Q: What does GGA-PBEsol give for a nanosheet of ordered SnSe<sub>0.5</sub>Te<sub>0.5</sub> (isotropic in-plane strain of +1%)?
A: The calculated minimum vertical band gap is 0.657 eV.